Calculated properties

RbS$_{2}$Tb (R-3m, no. 166) by r²SCAN+rVV10 shifted to the HSE06 gap (remark: 4f levels left out) -> direct absorption edge (α = 1 μm⁻¹) 3.87 eV, calculated absorption onset relative to the band gap 0.69 eV, direct absorption edge (α = 10 μm⁻¹) 3.93 eV, α$_{dir}$(589 nm) 0.00 per μm, ideal solar cell efficiency for a 0.5 μm thick absorber with direct absorption only 0.1 %
NaTb(SO$_{4}$)$_{2}$·H$_{2}$O (P3$_{1}$21, no. 152) by r²SCAN shifted to the HSE06 gap (remark: 4f levels left out) -> direct absorption edge (α = 1 μm⁻¹) 8.45 eV, calculated absorption onset relative to the band gap 0.58 eV, direct absorption edge (α = 10 μm⁻¹) 8.60 eV, α$_{dir}$(589 nm) 0.00 per μm, ideal solar cell efficiency for a 0.5 μm thick absorber with direct absorption only 0.0 %
stibiocolumbite (NbO$_{4}$Sb) by r²SCAN shifted to the HSE06 gap -> direct absorption edge (α = 1 μm⁻¹) 3.82 eV, calculated absorption onset relative to the band gap 0.10 eV, direct absorption edge (α = 10 μm⁻¹) 3.94 eV, α$_{dir}$(589 nm) 0.00 per μm, ideal solar cell efficiency for a 0.5 μm thick absorber with direct absorption only 0.2 %
Rb2KSbS4 (I-42m) by r²SCAN+rVV10 shifted to the HSE06 gap -> direct absorption edge (α = 1 μm⁻¹) 3.60 eV, calculated absorption onset relative to the band gap 0.23 eV, direct absorption edge (α = 10 μm⁻¹) 3.83 eV, α$_{dir}$(589 nm) 0.00 per μm, ideal solar cell efficiency for a 0.5 μm thick absorber with direct absorption only 0.9 %
BiP3O9 (P21/c) by r²SCAN shifted to the HSE06 gap -> direct absorption edge (α = 1 μm⁻¹) 6.26 eV, calculated absorption onset relative to the band gap 0.05 eV, direct absorption edge (α = 10 μm⁻¹) 6.50 eV, α$_{dir}$(589 nm) 0.00 per μm, ideal solar cell efficiency for a 0.5 μm thick absorber with direct absorption only 0.0 %
KCmO$_{2}$ (R-3m, no. 166) by r²SCAN shifted to the HSE06 gap -> direct absorption edge (α = 1 μm⁻¹) 4.28 eV, calculated absorption onset relative to the band gap 0.26 eV, direct absorption edge (α = 10 μm⁻¹) 4.66 eV, α$_{dir}$(589 nm) 0.00 per μm, ideal solar cell efficiency for a 0.5 μm thick absorber with direct absorption only 0.0 %
C$_{16}$H$_{32}$Co$_{3}$N$_{6}$O$_{16}$S$_{2}$ (P-1, no. 2) by r²SCAN+rVV10 shifted to the HSE06 gap -> direct absorption edge (α = 1 μm⁻¹) 3.95 eV, calculated absorption onset relative to the band gap 0.02 eV, direct absorption edge (α = 10 μm⁻¹) 4.39 eV, α$_{dir}$(589 nm) 0.00 per μm, ideal solar cell efficiency for a 0.5 μm thick absorber with direct absorption only 0.0 %
C$_{8}$H$_{18}$N$_{2}$O$_{12}$Se$_{2}$V$_{2}$ (P-1, no. 2) by r²SCAN+U+rVV10 shifted to the HSE06 gap -> direct absorption edge (α = 1 μm⁻¹) 3.96 eV, calculated absorption onset relative to the band gap 0.03 eV, direct absorption edge (α = 10 μm⁻¹) 5.67 eV, α$_{dir}$(589 nm) 0.00 per μm, ideal solar cell efficiency for a 0.5 μm thick absorber with direct absorption only 0.0 %